According to r²SCAN, Cu2Al3 in I4/mmm has a lattice constant a of 2.747 Å, a lattice constant c of 18.20 Å, a density of 5.030 g/cm³ and a mean distance to the nearest neighbour of 2.605 Å.
According to HSE, Al4CdAs2P2S in Pm ((001) biaxial strain, ε = +0.75%) has a lattice constant a of 6.916 Å, a lattice constant b of 3.994 Å, a lattice constant c of 16.44 Å, a density of 3.429 g/cm³, a mean distance to the nearest neighbour of 2.397 Å and a shortest distance from As to its first shell of neighbours of 2.449 Å.